First-principles data

CoRu₃Cu₂Al₆ in I4mm, No. 107 was studied in DFT-r2SCAN, where its ρ equals 7.013 g/cc, its average distance from each atom to its closest neighbor equals 2.527 Å, its a-axis lattice constant equals 4.240 Å, its length of lattice vector c equals 17.15 Å, its mean nearest-neighbour (NN) distance of ruthenium for a coordination number of 14 equals 2.724 Å and its mean nearest-neighbour (NN) distance of cobalt for a coordination number of 14 equals 2.717 Å.